DFT results

DFT-PBEsol gives trigonal ordered Sn0.75Si0.25O2 (P3) (remark: doubtful: the cell and its end members may not have kept one structure) an excess enthalpy over a mechanical mixture of P6322 SiO2 and P6322 SnO2 of 10.36 meV per atom.